{"compound": "CH2CHC(O)CCHC adsorbed on the Mo(110) surface", "method": "rev-vdW-DF2", "d(C_ads–Mo_surf), shortest [angstrom]": 2.01, "d(O_ads–Mo_surf), shortest [angstrom]": 2.11, "longest carbon-carbon bond length in the adsorbate [angstrom]": 1.49, "length of the C–O bond in the adsorbed state [angstrom]": 1.37}